Computed values

pristine MgO(100), etch step SF4(g) → F (on 1 Mg) + SF3 (on 2 Mg and 1 O), with the surface's Mg-O parted (SF4 breaking its S-F bond), 1.41 nm² cell by rev-vdW-DF2//r²SCAN+rVV10 (remark: not checked against measurements) -> reaction energy (from the separated reactants to the product) -0.73 eV
the reaction N2O* → NO* + N* on Ir(111) precovered with 2.5 Me-amd per nm², 1.61 nm² cell, Me-amd: N,N'-dimethylacetamidinate by r²SCAN+rVV10//rev-vdW-DF2 (remark: not checked against measurements) -> reaction energy (each species adsorbed separately) -1.16 eV